Calculations on the reaction N-H* + MoO2Cl2 → N-MoO2Cl* + HCl at a full inhibitor layer of benzotriazole (bound by benzotriazole + NH2* → C6H4N3* + NH3; 3.4 per nm²), less one molecule per cell, on amorphous Si3N4 with 4.3 NH2 and 4.3 NH per nm² (1.16 nm² cell, gas at 10 Pa) with transition-state theory on r2SCAN+rVV10 (remark: not checked against measurements; its edge-sharing tetrahedra may be unusually reactive; one patch of a glass that a learned potential made; the slab has a lower form; with estimated vibrations) yield a log₁₀ of the net reaction rate per surface site (s⁻¹) at 250 °C, side reactions ignored of -5.2, a log₁₀ of the net reaction rate per surface site (s⁻¹) at 400 °C, side reactions ignored of -4.1 and a log₁₀ of the net reaction rate per surface site (s⁻¹) at 550 °C, side reactions ignored of -3.3. Calculations on the reaction [C2H3O2]* + MoO2Br2 → Br* + [C2H3O2]MoO2Br at a full inhibitor layer of acetic acid (bound by AcOH + OH* → C2H3O2* + H2O; 3.4 per nm²), less one molecule per cell, on non-crystalline SiO2 with 4.1 surface OH groups per square nanometer (supercell area 1.45 nm², p_gas = 10 Pa) with transition-state theory on r2SCAN+rVV10 (remark: not checked against measurements; one patch of a glass that a learned potential made; the slab has a lower form; with estimated vibrations) yield a log₁₀ of the net reaction rate per surface site (s⁻¹) at 250 °C, side reactions ignored of -11.0, a log₁₀ of the net reaction rate per surface site (s⁻¹) at 400 °C, side reactions ignored of -8.7 and a log₁₀ of the net reaction rate per surface site (s⁻¹) at 550 °C, side reactions ignored of -7.2.